Computed values

LaAgZn [Pnma]
functional: r2SCAN meta-GGA
maximum ρλ over the transport axes: 26.3 ×10⁻¹⁶ Ω m²

barite (barium sulfate)
functional: r2SCAN meta-GGA
energy separation between the two highest valence bands: 0.00 eV

CsNi(SCN)3 [P2_1/c]
functional: r2SCAN meta-GGA
d_NN(C–N): 1.17 angstrom
d_NN(C–S): 1.63 angstrom
d_NN(Ni–N): 1.97 angstrom
d_NN(Cs–N): 3.20 angstrom

MnThI6 [P-31m]
functional: HSE06 hybrid DFT
calculated smallest valence-to-conduction band separation at the same k-point: 2.96 eV
calculated band-gap energy (incl. SOC): 2.87 eV

RbNbO3 (rubidium niobate) [P4mm]
functional: HSE06 hybrid DFT
calculated bandgap: 3.1 eV

Y6Pd2Zn [Immm]
functional: r2SCAN meta-GGA
CIE L*: 80
colour parameter a*: -1
color parameter b*: 3
chroma C*: 3

NbVZn4 [F-43m]
functional: r2SCAN with spin–orbit coupling
Nb orbital moment for magnetization along the a axis: -0.034 μ_B
V orbital moment for magnetization along the a axis: -0.033 μ_B

Mg6Ga5N [R-3c]
functional: r2SCAN meta-GGA
N(E_F): 0.23 per eV per atom

ZrSnBi [P4/nmm]
functional: r2SCAN+rVV10
nearest-neighbour Sn–Sn distance: 2.89 angstrom
d_NN(Zr–Bi): 3.08 angstrom

Fe2GaO2(BO3) [Pbam]
functional: r2SCAN+U
C44: 24.0 GPa
C55: 44.5 GPa
C66: 95.3 GPa

Ba2Tb2Mn4O11 [Ibam]
functional: r2SCAN+U
ΔE to next VB (same spin): 0.00 eV

Ni9Pt2Cu [P4/mmm]
functional: r2SCAN meta-GGA
total magnetic moment per atom: 0.6 Bohr magnetons per atom